First-principles data

When La4S2TeSeH4 (C2/m) (+2.4% biaxial strain in the (001) plane, other dimensions held) is calculated with PBEsol, the lowest optical phonon at the zone centre (negative if imaginary) is 78.13 cm⁻¹, the mean electronic relative permittivity is 8.359 and the long-wavelength refractive index (mean over directions) is 2.891.

When MnRuRhGe (F$\bar{4}$3m) is calculated with WC, the density of states within about 0.2 eV of the Fermi level is 0.596 states/eV per atom, the mean Fermi velocity is 2.318 10⁵ m/s, the spin polarisation near the Fermi level is 94.43 % and the largest spin moment on one atom is 3.322 μB.

We ran HSE06 on alpha-Al ([001], [110] shear strain component = +2.25%) and found that its density of states within about 0.2 eV of the Fermi level is 0.345 states/eV per atom and its mean Fermi velocity is 15.98 10⁵ m/s.

When Pb$_{4}$CdTe$_{5}$ (I4/m) is calculated with HSE06, the volume is 33.3 Å³/atom.

When Al$_{3}$P$_{2}$As (Imm2) ((001) biaxial strain, ε = +1.6%) is calculated with r²SCAN, the lowest optical phonon at the zone centre (negative if imaginary) is 122.6 cm⁻¹, the mean lattice thermal conductivity at 300 K is 49.50 W/(m K) and the mean lattice thermal conductivity at 300 K with a single isotope of each element is 49.50 W/(m K).

When Ga3PAs2 (P3m1) is calculated with PBEsol, the volume is 21.8 Å³/atom.

When Rb$_{2}$KTlBr$_{4}$ (P2/m) (cell parameters taken from Rb$_{2}$KTlI$_{4}$) is calculated with MACE-MPA-0 (machine-learned potential) (remark: without LO-TO splitting), the top optical phonon is 89 cm-1.

When SnSiSSe$_{3}$ (P3m1) is calculated with rVV10, the hole mass (harmonic mean over directions) is 0.714 m_e, the shear modulus (Hill average) is 20.17 GPa, the Young's modulus (Hill average) is 51.19 GPa, the elastic constant C11 is 114.1 GPa and the elastic constant C12 is 34.72 GPa.

We ran r²SCAN on PdPtNiSi$_{3}$ (R3m) and found that its volume is 14.8 Å³/atom.

When ZrTiS6 (Pm) is calculated with DD-r2SCANH, the calculated band gap is 1.60 eV.

When Ti$_{4}$CdC$_{2}$P (P$\bar{6}$m2) is calculated with PBEsol, the phonon-limited resistivity at 300 K is 29.0 μΩ cm.

We ran optB88-vdW on Pb$_{2}$TeI$_{2}$ (R$\bar{3}$m) and found that its hole mass (harmonic mean over directions) is 0.458 m_e, its shear modulus (Hill average) is 9.71 GPa, its Young's modulus (Hill average) is 24.86 GPa, its elastic constant C11 is 37.41 GPa and its elastic constant C12 is 11.22 GPa.

When BaTiF$_{6}$ (Fm$\bar{3}$m) is calculated with PET-MAD-S 1.6 (machine-learned potential), the energy of formation is -3.92 eV/atom.

When ordered ZnS$_{0.2}$Se$_{0.8}$ (R3m) is calculated with r²SCAN (remark: doubtful), the lattice thermal conductivity along the c axis at 300 K is 12.37 W/(m K).

When Rb$_{3}$TlCl$_{4}$ (I4/mmm) ((100) biaxial strain, ε = +1.5%) is calculated with PET-OMat-S (machine-learned potential), the energy relative to the unstrained cell is 1.831 meV/atom and the mean in-plane stress, positive in tension is 0.504 GPa.

When TlSnBr$_{3}$ (R$\bar{3}$) (cell parameters taken from TlSnCl$_{3}$) is calculated with LDA, the calculated smallest direct gap is 2.386 eV.